First-principles data

With r2SCAN+D3(BJ)-ATM, we obtain for a sheet of BiSbTe3 in Cm (2 layers) (remark: doubtful) an electron affinity χ of 4.22 eV.

Calculations on tetragonal cesium rubidium iodide (Cs2RbI3) in I4/mmm with HSE06@PBE yield a computed minimum direct band gap of 4.864 eV.